Simulation summary

| Formula | Space group | Theory | Remark | Formation energy referenced to the C2/m phases of Au2Cu3Al5 and Ag2Cu3Al5 [meV/atom] |
|---|---|---|---|---|
| AgAl5AuCu3 | Cm, no. 8 | PW91 | doubtful: it includes the strain energy of another functional's geometry | -0.805 |